| Formula | Space group | Case | Functional | Remark | Surface energy [J/m2] |
|---|---|---|---|---|---|
| In7K2 | P-3m1, No. 164 | (0001) surface plane | r²SCAN | - | 0.37 |
| Mn5O8 | C2/m, No. 12 | (100) surface plane | r2SCAN+U | - | 0.87 |
| FeCoB2 | Pmc21 | (112) surface | r²SCAN | - | 2.42 |
| Al2Ru3Si | Cmmm, No. 65 | (100) surface plane | r²SCAN | - | 2.33 |
| ZnLa2Sb4 | P-4m2, No. 115 | (112) surface plane | r2SCAN+rVV10 | - | 0.87 |
| Cd3Cu2P10 | R3m, No. 160 | (10-11) surface plane | r²SCAN | may be polar | 0.70 |
| P4Se5 | Pna21, No. 33 | (100) surface plane | r2SCAN+D4 | - | 0.15 |
| AsSe2 | C2, No. 5 | (110) surface plane | r²SCAN | - | 0.26 |
| Be15Cu8Ta6 | Fm-3m, No. 225 | (111) surface plane | r²SCAN | - | 2.72 |
| SrCaSi | Pnma | (101) surface | r²SCAN | - | 0.75 |
| AlLiGeS4 | I-4, No. 82 | (100) surface plane | r²SCAN | - | 0.58 |
| OsTi10Sb5 | I422, No. 97 | (310) surface plane | r²SCAN | - | 1.52 |
| Au4PdMg | C2/m, No. 12 | (001) surface plane | r²SCAN | - | 0.99 |
| PbSb2O6-type CaSb2O6 | P-31m, No. 162 | (2-1-12) surface plane | r²SCAN | - | 1.16 |
| BaLiN | P42/mmc, No. 131 | (102) surface plane | r²SCAN | perhaps lowered by a distortion | 0.55 |
| TaCuAl | Amm2 | (101) surface | r²SCAN | - | 2.52 |